Simulation summary

a parallel bilayer of GaSe-type AlS on PtS2 in AbC BccB stacking, sites lettered from the bottom, anions in capitals, strained to a common lattice by rev-vdW-DF2 (remark: not checked against measurements) → energy relative to AbC AbbA stacking 5.96 meV per unit cell, vdW gap d_vdW (atomic plane to atomic plane) 3.091 Å, electrostatic potential step Δφ across the slab (vacuum above minus below) 140.4 mV, interlayer C-mode frequency (rigid-layer approximation) 17.9 cm^-1, interlayer breathing mode of rigid layers 36.4 cm^-1